{"compound": "HNMe2 adsorbed on GaN(0001), with H on three in four of the top Ga atoms", "system": "molecularly adsorbed at 0.95 per nm²", "method": "r2SCAN+rVV10", "remark": "the slab has an unscreened polarization field; a bond of the surface opens", "min. d(N–Ga), adsorbate N to surface Ga [Å]": 2.10, "largest-magnitude change in C-N bond length on adsorption (signed) [Å]": 0.033, "largest-magnitude change in N-H bond length on adsorption (signed) [Å]": 0.012, "largest-magnitude change in C-H bond length on adsorption (signed) [Å]": -0.011}